{"compound": "O vacancy with added SH near the a-Al₂O₃/a-InGaZnO₄ interface", "system": "0.6 Å into the amorphous Al2O3 from interface 1", "method": "r²SCAN", "remark": "one site in one model; a lower structure may be missing; the passivant doesn't stay bonded at the defect; its depth differs with its charge; not checked against measurements", "binding energy (positive if bound) relative to a free SH radical, charge +2 before and after [eV]": -0.56}